DFT results

We ran PBEsol on Ga diffusion in bulk fcc Au (remark: the same calculation in r2SCAN missed its lab check) and found that its energy of substitutional Ga relative to the lowest-energy Ga configuration there is 0.00 eV and its energy difference between the substitutional Ga–vacancy pair on Au sites and the most stable state of Ga there is 0.52 eV.